DFT results

According to phonons alone in PBEsol, at 300 K, Ti5ON4 (space group Immm) has an electron mean free path at 300 K of 2.5 nm.
According to r2SCAN, Ba1 Ca2 O9 Si3 (space group P$\bar{1}$) has a bulk modulus B of 86 GPa.